Computed values

1. InGaZnO4 (amorphous), O atom (neighbours Ga at 1.81 Å (which has 4 O), Zn at 1.96 Å (4 O), Zn at 1.96 Å (4 O); 2.81 Å from the defect) at an O vacancy (charge 0; the missing O was bonded to 1 In, 1 Ga and 2 Zn; nearest metals In at 1.7 Å, Ga at 1.7 Å, Zn at 2.4 Å, Zn at 2.8 Å and In at 3.6 Å): r2SCAN ΔSCF (remark: not checked against measurements; a learned potential made the glass) O 1s BE shift vs. mean O BE of the defect-free film -0.43 eV
2. α-cristobalite SiO2(101) with 4.9 single silanols per nm², etch step (*O)2SiF2 + H2O(g) → (*O)SiF2(OH) + *OH (H2O breaking the Si-O back bond; once the site has reacted with 1 HF), 1.63 nm² cell: r2SCAN+rVV10 interatomic Si-O distance in the activated complex (bond made by the reaction) 1.74 Å, interatomic O-H distance in the activated complex (bond made by the reaction) 1.24 Å, O-H separation at the saddle point (bond broken in the reaction) 1.19 Å, Si-O separation at the saddle point (bond broken in the reaction) 1.88 Å, lower bound on the imaginary frequency of the transition state 1050 cm^-1